We ran r2SCAN meta-GGA on Ti6GaSb (Pm-3) and found that its enthalpy of formation is -0.4 eV/atom.